{"compound": "Cu3Au-type InNi₃", "method": "DFT (PBEsol)", "lowest ω_opt(Γ) (< 0 if imaginary) [cm⁻¹]": 133.7}